Ga<sub>8</sub>NiCo<sub>3</sub>Ba<sub>4</sub> [Cm, #8]
functional: PET-OMat-S (machine-learned potential)
shear sound speed (polycrystalline): 1.913 km s⁻¹
Debye characteristic temperature from elastic data: 225.5 K

MoW<sub>4</sub>TaN<sub>6</sub> [P3m1, #156], arsenic substituting for nitrogen (site 2 of 6), 1/24 substitution
functional: DFT (PBEsol)
substitutional energy: 0.93 eV